DFT results

Al1 Mo2 Ni3 (space group No. 123) was studied in r2SCAN meta-GGA, where its elastic stiffness constant C33 equals 293.0 GPa, its elastic stiffness constant C44 equals 156.5 GPa, its νH equals 0.299, its aggregate compressional wave velocity VP equals 6.485 km s⁻¹, its transverse acoustic velocity vT in polycrystalline form equals 3.473 km s⁻¹ and its θD from the mean sound velocity equals 498.0 K. Ir3 La1 Ni2 (space group No. 191) was studied in DFT (PBEsol), where its elastic stiffness constant C33 equals 369.1 GPa, its elastic stiffness constant C44 equals 100.2 GPa, its νH equals 0.315, its aggregate compressional wave velocity VP equals 4.887 km s⁻¹, its transverse acoustic velocity vT in polycrystalline form equals 2.538 km s⁻¹ and its θD from the mean sound velocity equals 336.1 K. Within HSE06 hybrid DFT, Cd1 N2 W1 (space group No. 194) is found to have an elastic stiffness constant C33 of 380.6 GPa, an elastic stiffness constant C44 of 49.55 GPa, a νH of 0.321, an aggregate compressional wave velocity VP of 5.600 km s⁻¹, a transverse acoustic velocity vT in polycrystalline form of 2.877 km s⁻¹ and a θD from the mean sound velocity of 429.6 K. Se2 Sn1 (space group No. 166) was studied in r2SCAN+D3(BJ), where its elastic stiffness constant C33 equals 26.60 GPa, its elastic stiffness constant C44 equals 7.11 GPa and its νH equals 0.251. Within HSE06 hybrid DFT, Fr2NiH4 (space group I4/mmm) is found to have an elastic stiffness constant C33 of 26.08 GPa, an elastic stiffness constant C44 of 4.89 GPa, a νH of 0.314, an aggregate compressional wave velocity VP of 1.969 km s⁻¹, a transverse acoustic velocity vT in polycrystalline form of 1.025 km s⁻¹ and a θD from the mean sound velocity of 117.3 K. Al3 Cu2 Lu1 (space group No. 191) was studied in DFT (PBEsol), where its elastic stiffness constant C33 equals 230.8 GPa, its elastic stiffness constant C44 equals 82.35 GPa, its νH equals 0.215, its aggregate compressional wave velocity VP equals 5.640 km s⁻¹, its transverse acoustic velocity vT in polycrystalline form equals 3.400 km s⁻¹ and its θD from the mean sound velocity equals 445.9 K. CoCu3Sn4 (space group P-3m1) was studied in r2SCAN meta-GGA, where its elastic stiffness constant C33 equals 156.9 GPa, its elastic stiffness constant C44 equals 66.54 GPa, its νH equals 0.318, its aggregate compressional wave velocity VP equals 4.318 km s⁻¹, its transverse acoustic velocity vT in polycrystalline form equals 2.229 km s⁻¹ and its θD from the mean sound velocity equals 283.3 K. Ba2 Cd1 O2 S2 Zn1 (space group No. 156) was studied in rVV10, where its elastic stiffness constant C33 equals 75.77 GPa, its elastic stiffness constant C44 equals 26.23 GPa, its νH equals 0.326, its aggregate compressional wave velocity VP equals 4.209 km s⁻¹, its transverse acoustic velocity vT in polycrystalline form equals 2.141 km s⁻¹ and its θD from the mean sound velocity equals 250.6 K. Within HSE06 hybrid DFT, C1 Sc2 Si1 Y1 (space group No. 123) is found to have an elastic stiffness constant C33 of 234.3 GPa, an elastic stiffness constant C44 of 67.94 GPa, a νH of 0.181, an aggregate compressional wave velocity VP of 7.546 km s⁻¹, a transverse acoustic velocity vT in polycrystalline form of 4.711 km s⁻¹ and a θD from the mean sound velocity of 581.2 K. Within r2SCAN meta-GGA, Hf3 Te1 (space group No. 82) is found to have an elastic stiffness constant C33 of 211.7 GPa, an elastic stiffness constant C44 of 33.15 GPa, a νH of 0.342, an aggregate compressional wave velocity VP of 3.789 km s⁻¹, a transverse acoustic velocity vT in polycrystalline form of 1.858 km s⁻¹ and a θD from the mean sound velocity of 221.7 K. Within DFT (PBEsol), C2 Ru1 Sc1 (space group No. 129) (keeping the ScFeC2 lattice) is found to have an elastic stiffness constant C33 of 620.4 GPa, an elastic stiffness constant C44 of 73.52 GPa, a νH of 0.380, an aggregate compressional wave velocity VP of 8.396 km s⁻¹, a transverse acoustic velocity vT in polycrystalline form of 3.697 km s⁻¹ and a θD from the mean sound velocity of 578.6 K. Within DFT (PBEsol), Al1 As1 In2 P2 (space group No. 139) is found to have an elastic stiffness constant C33 of 161.1 GPa, an elastic stiffness constant C44 of 18.78 GPa, a νH of 0.332, an aggregate compressional wave velocity VP of 4.817 km s⁻¹, a transverse acoustic velocity vT in polycrystalline form of 2.414 km s⁻¹ and a θD from the mean sound velocity of 298.9 K. Nb5 Zr4 (space group No. 164) was studied in DFT (PBEsol), where its elastic stiffness constant C33 equals 216.6 GPa, its elastic stiffness constant C44 equals 30.15 GPa, its νH equals 0.368, its aggregate compressional wave velocity VP equals 4.782 km s⁻¹, its transverse acoustic velocity vT in polycrystalline form equals 2.187 km s⁻¹ and its θD from the mean sound velocity equals 273.4 K. Au7Pt (space group I4/mmm) was studied in DFT (PBEsol), where its elastic stiffness constant C33 equals 209.9 GPa, its elastic stiffness constant C44 equals 45.79 GPa, its νH equals 0.423, its aggregate compressional wave velocity VP equals 3.417 km s⁻¹, its transverse acoustic velocity vT in polycrystalline form equals 1.251 km s⁻¹ and its θD from the mean sound velocity equals 165.3 K. Ca2 O4 Si1 (space group No. 139) (at a pressure of 16 GPa) was studied in WC, where its elastic stiffness constant C33 equals 445.4 GPa, its elastic stiffness constant C44 equals 112.8 GPa, its νH equals 0.264, its aggregate compressional wave velocity VP equals 10.01 km s⁻¹, its transverse acoustic velocity vT in polycrystalline form equals 5.667 km s⁻¹ and its θD from the mean sound velocity equals 876.3 K. Al3 Ba2 Cd4 Mg1 (space group No. 115) was studied in DFT (PBEsol), where its elastic stiffness constant C33 equals 56.55 GPa, its elastic stiffness constant C44 equals 30.58 GPa, its νH equals 0.299, its aggregate compressional wave velocity VP equals 3.703 km s⁻¹, its transverse acoustic velocity vT in polycrystalline form equals 1.982 km s⁻¹ and its θD from the mean sound velocity equals 223.6 K. SrPd2CdAl (space group I-4m2) was studied in DFT (PBEsol), where its elastic stiffness constant C33 equals 119.1 GPa, its elastic stiffness constant C44 equals 24.50 GPa, its νH equals 0.379, its aggregate compressional wave velocity VP equals 3.895 km s⁻¹, its transverse acoustic velocity vT in polycrystalline form equals 1.718 km s⁻¹ and its θD from the mean sound velocity equals 209.3 K. Within HSE06 hybrid DFT, Rb1 S4 Sc2 Tl1 (space group No. 187) is found to have an elastic stiffness constant C33 of 104.1 GPa, an elastic stiffness constant C44 of 27.12 GPa, a νH of 0.254, an aggregate compressional wave velocity VP of 4.598 km s⁻¹, a transverse acoustic velocity vT in polycrystalline form of 2.640 km s⁻¹ and a θD from the mean sound velocity of 303.6 K. Cs3 Nb1 O8 (space group No. 121) (keeping the Rb3NbO8 lattice) was studied in DFT (PBEsol), where its elastic stiffness constant C33 equals 66.30 GPa, its elastic stiffness constant C44 equals 8.48 GPa, its νH equals 0.374, its aggregate compressional wave velocity VP equals 3.873 km s⁻¹, its transverse acoustic velocity vT in polycrystalline form equals 1.738 km s⁻¹ and its θD from the mean sound velocity equals 229.2 K. Ge2SSe (space group R3m) was studied in rVV10, where its elastic stiffness constant C33 equals 31.40 GPa, its elastic stiffness constant C44 equals 10.04 GPa and its νH equals 0.330. LiSr2AgP2 (space group P-6m2) (on the lattice of LiBa2AgP2) was studied in r2SCAN meta-GGA, where its elastic stiffness constant C33 equals 57.88 GPa, its elastic stiffness constant C44 equals 20.34 GPa, its νH equals 0.169, its aggregate compressional wave velocity VP equals 4.178 km s⁻¹, its transverse acoustic velocity vT in polycrystalline form equals 2.637 km s⁻¹ and its θD from the mean sound velocity equals 291.2 K. Within rVV10, Pt4SSe6Te (space group P3m1) is found to have an elastic stiffness constant C33 of 41.45 GPa, an elastic stiffness constant C44 of 26.18 GPa and a νH of 0.264. Within DFT (PBEsol), Au3 Ca2 Ga1 (space group No. 166) (keeping the Ca2Pd3Ga lattice) is found to have an elastic stiffness constant C33 of 212.9 GPa, an elastic stiffness constant C44 of 44.53 GPa, a νH of 0.354, an aggregate compressional wave velocity VP of 4.177 km s⁻¹, a transverse acoustic velocity vT in polycrystalline form of 1.984 km s⁻¹ and a θD from the mean sound velocity of 252.1 K. Cl1 Sb1 Te1 (space group No. 156) was studied in r2SCAN+D3(BJ), where its elastic stiffness constant C33 equals 28.42 GPa, its elastic stiffness constant C44 equals 11.14 GPa and its νH equals 0.259. Within r2SCAN meta-GGA, Ba1 Ni2 Si1 (space group No. 194) is found to have an elastic stiffness constant C33 of 126.0 GPa, an elastic stiffness constant C44 of 12.39 GPa, a νH of 0.333, an aggregate compressional wave velocity VP of 4.520 km s⁻¹, a transverse acoustic velocity vT in polycrystalline form of 2.263 km s⁻¹ and a θD from the mean sound velocity of 279.7 K. LuOF (space group R-3m) was studied in r2SCAN meta-GGA, where its elastic stiffness constant C33 equals 227.9 GPa, its elastic stiffness constant C44 equals 91.32 GPa, its νH equals 0.304, its aggregate compressional wave velocity VP equals 5.228 km s⁻¹, its transverse acoustic velocity vT in polycrystalline form equals 2.776 km s⁻¹ and its θD from the mean sound velocity equals 399.2 K. Ag1 Br5 Cl1 Cs2 Si1 (space group No. 107) was studied in r2SCAN meta-GGA, where its elastic stiffness constant C33 equals 32.65 GPa, its elastic stiffness constant C44 equals 12.94 GPa, its νH equals 0.289, its aggregate compressional wave velocity VP equals 3.075 km s⁻¹, its transverse acoustic velocity vT in polycrystalline form equals 1.674 km s⁻¹ and its θD from the mean sound velocity equals 177.3 K. Cd3 S3 Se1 Zn1 (space group No. 123) was studied in DFT (PBEsol), where its elastic stiffness constant C33 equals 145.2 GPa, its elastic stiffness constant C44 equals 34.84 GPa, its νH equals 0.306, its aggregate compressional wave velocity VP equals 4.660 km s⁻¹, its transverse acoustic velocity vT in polycrystalline form equals 2.465 km s⁻¹ and its θD from the mean sound velocity equals 304.5 K. Ca1 Ga2 Ge1 O6 (space group No. 148) was studied in DFT (PBEsol), where its elastic stiffness constant C33 equals 159.3 GPa, its elastic stiffness constant C44 equals 38.46 GPa, its νH equals 0.273, its aggregate compressional wave velocity VP equals 6.575 km s⁻¹, its transverse acoustic velocity vT in polycrystalline form equals 3.674 km s⁻¹ and its θD from the mean sound velocity equals 531.6 K. Al3 Hf2 Os1 (space group No. 194) was studied in optPBE-vdW, where its elastic stiffness constant C33 equals 289.7 GPa, its elastic stiffness constant C44 equals 109.9 GPa, its νH equals 0.252, its aggregate compressional wave velocity VP equals 5.201 km s⁻¹, its transverse acoustic velocity vT in polycrystalline form equals 2.995 km s⁻¹ and its θD from the mean sound velocity equals 385.4 K. Within HSE06 hybrid DFT, Cu8 Ru1 (space group No. 139) is found to have an elastic stiffness constant C33 of 176.6 GPa, an elastic stiffness constant C44 of 70.73 GPa, a νH of 0.359, an aggregate compressional wave velocity VP of 4.692 km s⁻¹, a transverse acoustic velocity vT in polycrystalline form of 2.201 km s⁻¹ and a θD from the mean sound velocity of 320.7 K. Within DFT (PBEsol), Ba1 Si1 Zn3 (space group No. 129) is found to have an elastic stiffness constant C33 of 75.84 GPa, an elastic stiffness constant C44 of 45.67 GPa, a νH of 0.244, an aggregate compressional wave velocity VP of 4.187 km s⁻¹, a transverse acoustic velocity vT in polycrystalline form of 2.437 km s⁻¹ and a θD from the mean sound velocity of 294.7 K.